{"formula": "YbCoC₂", "sg": "Amm2, no. 38", "case": "(011) facet, terminated by Co over C", "xc": "r2SCAN", "E_vac − EF [eV]": 3.51}
{"formula": "BiSe2", "sg": "C2/m", "case": "(20-3) surface, ending in Se over Se and Se, from the bulk band edges", "xc": "r2SCAN+rVV10", "electron affinity (EA) [eV]": 4.90}
{"formula": "Sr₆GaN₅", "sg": "P6₃/mcm, no. 193", "case": "(101̄2) facet, terminated by Sr over N", "xc": "r2SCAN", "γ_surf [J/m²]": 0.67}
{"formula": "HfZrO4", "sg": "Pc", "case": "Mg on Hf's site next to Mg on Hf's site, an ordered alloy", "xc": "HSE06", "remark": "the host may rearrange around Mg_Hf–Mg_Hf(0)", "μ_spin(q = 0) [Bohr magnetons]": 0}
{"formula": "Ba2MgMoO6", "sg": "Fm-3m", "case": "K on Ba's site", "xc": "r2SCAN with HSE06 band edges", "number of unpaired electrons per defect of charge +1": 0.00, "number of unpaired electrons per defect of charge 0": 1, "number of unpaired electrons per defect of charge -1": 0.00}
{"formula": "CuGaTeSe", "sg": "Cc", "case": "(010) surface, ending in Cu over GaTeSe, from the bulk band edges", "xc": "r2SCAN+rVV10", "electron affinity (EA) [eV]": 4.25}
{"formula": "CaMgB₁₄", "sg": "Imma, no. 74", "case": "(010) facet, terminated by a half layer of CaMg over B, from the bulk band edges", "xc": "r2SCAN", "ionization potential [eV]": 3.95}
{"formula": "BaGeTeO6", "sg": "P-6c2", "case": "F on O's site", "xc": "r2SCAN with HSE06 band edges", "luminescence band width at 300 K for capture of a hole by the defect with charge 0 [eV]": 0.80}
{"formula": "3R-MoSe2", "sg": "R3m", "case": "Se vacancy, site 3a at 0 0 0.42, in the growth that favours it most", "xc": "r2SCAN+rVV10 with HSE06 band edges", "ΔHf (EF = E_VBM + Eg/2) [eV]": 1.85}
{"formula": "Y3InO", "sg": "Ama2", "case": "(001) surface, ending in Y over Y and O", "xc": "r2SCAN+rVV10", "E_vac − EF [eV]": 3.48}
{"formula": "baddeleyite-type hafnium(IV) oxide", "case": "complex of a substitutional nitrogen impurity at the oxygen site and a substitutional barium impurity at the hafnium site", "xc": "r2SCAN", "binding energy of the complex (energy released on pairing) for Ba_{Hf} (q = -2) + N_{O} (q = +1) -> (Ba_{Hf}–N_{O}) (q = -1) [eV]": 2.16, "binding energy of the complex (energy released on pairing) for Ba_{Hf} (q = -2) + N_{O} (q = -1) -> (Ba_{Hf}–N_{O}) (q = -3) [eV]": -0.84}
{"formula": "beta-gallium sesquioxide", "sg": "C2/m, no. 12", "case": "complex of a hydrogen interstitial defect and a substitutional sulfur impurity at the oxygen site", "xc": "HSE06", "binding energy of the complex (energy released on pairing) for EF = Ev + Eg/2 [eV]": 0.00, "binding energy of the complex (energy released on pairing) for n-type limit, EF = Ec [eV]": 0.00, "binding energy of the complex (energy released on pairing) for neutral pair from neutral constituents [eV]": 0.00}
{"formula": "A-type yttrium sesquioxide", "case": "substitutional carbon impurity at the oxygen site, Wyck. 1a, frac. coords. 0 0 0", "xc": "r2SCAN with HSE06 band edges", "remark": "further charges may be stable", "(0/-1) level relative to the valence band maximum [eV]": 2.73, "(0/-1) level's depth below the conduction band minimum [eV]": 3.01, "(-1/-2) level relative to the valence band maximum [eV]": 3.55, "(-1/-2) level's depth below the conduction band minimum [eV]": 2.19}
{"formula": "ZnSc2O4", "sg": "Fd-3m", "case": "(111) surface, ending in half a plane of Sc over Zn, from the bulk band edges", "xc": "r2SCAN", "ionization potential [eV]": 4.44}
{"formula": "T2-V₅SiB₂", "case": "(101) facet, terminated by a half layer of V over V and B", "xc": "r2SCAN", "mean of the two principal surface stresses (tension positive) [N/m]": 1.8}
{"formula": "Co2Sn3Te3", "sg": "R-3", "case": "(11-20) surface, ending in 2 Sn over 2 Te, from the bulk band edges", "xc": "r2SCAN", "ionization potential [eV]": 4.82}
{"formula": "CuInₓB₁₋ₓS₂ (x = 0.875)", "sg": "I4̄2d, no. 122", "case": "random-alloy phase", "xc": "r2SCAN", "ΔE_mix [meV atom⁻¹]": 25.5, "solid-solution interaction parameter W [eV per shared site]": 0.933, "mass density [g/cc]": 4.70, "volume expansion relative to Vegard's rule [%]": 0.3}
{"formula": "Na₄B₂O₅", "sg": "C2/c, no. 15", "case": "neutral sodium vacancy, Wyckoff position 8f (0.13, 0.04, 0.42), in the Na-rich limit", "xc": "r2SCAN", "unrelaxed E_form [eV]": 4.61, "net magnetic moment change Δμ [Bohr magnetons]": 1}
{"formula": "SnO2", "sg": "P42/mnm", "case": "Li migration by the interstitial mechanism, rutile, charge +1", "xc": "r2SCAN", "barrier to migration in the [0 0 1] direction [eV]": 0.13, "Em (3D, upper bound) [eV]": 2.11}
{"formula": "C₉H₇BrCuN₃O₂", "sg": "P1̄, no. 2", "case": "(110) facet, terminated by CuH over H, from the bulk band edges", "xc": "r2SCAN+rVV10", "electron affinity (EA) [eV]": 3.48}
{"formula": "ZrSiO4", "sg": "I41/amd", "case": "O vacancy", "xc": "HSE06", "(+2/0) level relative to the valence band maximum [eV]": 3.37, "(+2/0) level's depth below the conduction band minimum [eV]": 3.08, "(0/-1) level relative to the valence band maximum [eV]": 5.88, "(0/-1) level's depth below the conduction band minimum [eV]": 0.57, "(-1/-2) level relative to the valence band maximum [eV]": 5.96, "(-1/-2) level's depth below the conduction band minimum [eV]": 0.49}
{"formula": "Zr₆CO", "sg": "R32, no. 155", "case": "(101̄1) facet, terminated by Zr over C, Zr, Zr and Zr", "xc": "r2SCAN", "E_vac − EF [eV]": 3.09}
{"formula": "CrNb₃S₆", "sg": "P6₃22, no. 182", "case": "(101̄0) facet, terminated by a half layer of Nb₂S₄ over CrNb₂S₄", "xc": "r2SCAN", "vertical relaxation of surface niobium (negative towards the centre of the slab) [Å]": -0.26}
{"formula": "aluminium nitride (AlN)", "case": "complex of a substitutional sulfur impurity at the nitrogen site and a substitutional sulfur impurity at the nitrogen site", "xc": "PBE0", "binding energy of the complex (energy released on pairing) for S_{N} (q = +1) + S_{N} (q = +1) -> (S_{N}–S_{N}) (q = +2) [eV]": -0.59, "binding energy of the complex (energy released on pairing) for S_{N} (q = 0) + S_{N} (q = +1) -> (S_{N}–S_{N}) (q = +1) [eV]": -0.07, "binding energy of the complex (energy released on pairing) for S_{N} (q = 0) + S_{N} (q = 0) -> (S_{N}–S_{N}) (q = 0) [eV]": 0.14}
{"formula": "Bi₁₂SnO₂₀", "sg": "I23, no. 197", "case": "substitutional zirconium impurity at the bismuth site", "xc": "HSE06", "(+1/-1) level relative to the valence band maximum [eV]": 2.75, "(+1/-1) level's depth below the conduction band minimum [eV]": 0.76}
{"formula": "Zr5Pb3S", "sg": "P63/mcm", "case": "dilute Si solute", "xc": "r2SCAN", "remark": "it replaces S", "solution enthalpy at the solid solubility limit [eV]": 0.29, "ΔV on adding the solute [Å³ per solute atom]": 3.0}
{"formula": "MgCdSi₂P₄", "sg": "I4̄, no. 82", "case": "cadmium vacancy, in the growth regime where the defect forms most readily", "xc": "r2SCAN with HSE06 band edges", "ΔHf (EF = E_VBM + Eg/2) [eV]": 2.08}
{"formula": "RbGaCr₂O₈", "sg": "C2/m, no. 12", "case": "substitutional phosphorus impurity at the chromium site", "xc": "HSE06", "(+1/0) level relative to the valence band maximum [eV]": 0.14, "(+1/0) level's depth below the conduction band minimum [eV]": 3.63, "(0/-1) level relative to the valence band maximum [eV]": 1.47, "(0/-1) level's depth below the conduction band minimum [eV]": 2.29}
{"formula": "CsTmZnTe₃", "sg": "Cmcm, no. 63", "case": "substitutional magnesium impurity at the thulium site", "xc": "HSE06", "remark": "further charges may be stable; 4f levels left out", "(+1/-1) level relative to the valence band maximum [eV]": 0.11, "(+1/-1) level's depth below the conduction band minimum [eV]": 1.98}
{"formula": "BiScTe₃", "sg": "R3m, no. 160", "case": "electron self-trapping", "xc": "r2SCAN+rVV10", "remark": "no self-trapped carrier was found", "E_trap [eV]": 0.00}
{"formula": "Ca2CdP2", "sg": "Cmc21", "case": "neutral Cd vacancy, Cd-rich", "xc": "r2SCAN", "E_f [eV]": 2.38}
{"formula": "Li8Nb2O9", "sg": "P-1", "case": "interstitial O", "xc": "r2SCAN with HSE06 band edges", "ZPL energy for electron capture by the -1 charge state [eV]": 2.47, "dFC (electron capture, initial charge state -1) [eV]": 1.44, "PL peak position for radiative electron capture by the -1 charge state [eV]": 1.03, "free-to-bound emission linewidth at 300 K (electron capture in charge state -1) [eV]": 0.77}